Simulation summary

At the HSE03 level, the (100) SrScP surface (No. 129) (22.9 Å film) shows a calculated band gap of 0.00 eV.
According to GGA-PBEsol, a germanium atom occupying a gallium lattice site (6-fold site) in InGa₃Al₂Sb₆ (No. 3) (1 in 12) has an a-axis length of 7.637 Å, a length of lattice vector b of 3.196 Å, a c lattice constant of 11.74 Å, a mean dopant–neighbour distance over the 6 closest atoms of 3.025 Å and a ΔV_atom/V_atom of 0.041 %.
At the GGA-PBEsol level, RhCo₅Ni (No. 8) shows a net magnetic moment μ of 1.35 Bohr magnetons per atom.
According to BEEF-vdW, the (110) Pd₄NiAl₅ surface (No. 123) (8.5 Å film) (remark: doubtful: it includes the strain energy of another functional's geometry) has a γ_surf of 1.31 J m-2.
At the HSE level, Pb₆Cd₂TeSSe₆ (No. 107) shows a calculated band gap of 0.32 eV.
At the GGA-PBEsol level, a nickel atom occupying a rhodium lattice site in BaRh₃B₂ (No. 191) (1 in 18) shows a D(E) averaged from about 0.4 eV below to about 0.4 eV above EF of 0.343 states/eV per atom.
According to MACE-MPA-0 (machine-learned potential), a germanium atom occupying an indium lattice site in Cu₂InAlTe₄ (No. 82) (1 in 5) has a substitutional energy of 0.99 eV.
According to MACE-MPA-0 (machine-learned potential), Ca₆AgGa₅ (No. 65) has an atomic volume of 24.9 Å³ per atom.
According to r²SCAN, Ru₂NiCu (No. 123) has a D(E) averaged from about 0.4 eV below to about 0.4 eV above EF of 1.176 states/eV per atom.
At the HISS level, the (110) SrCO₃ surface (No. 40) (10.7 Å film) shows a calculated band gap of 6.65 eV.
According to LDA, the (101̄0) Cu₇Zn₂ surface (No. 189) (18.0 Å film) has a WF of 5.00 eV.
At the HSE level, ScAsO₃ (No. 160) shows an elastic stiffness constant C44 of 23.95 GPa, a Poisson's ratio νH in the Hill approximation of 0.340, an isotropic aggregate VP of 5.994 km/s, a polycrystalline transverse sound velocity of 2.949 km/s and a Debye characteristic temperature from elastic data of 403.2 K.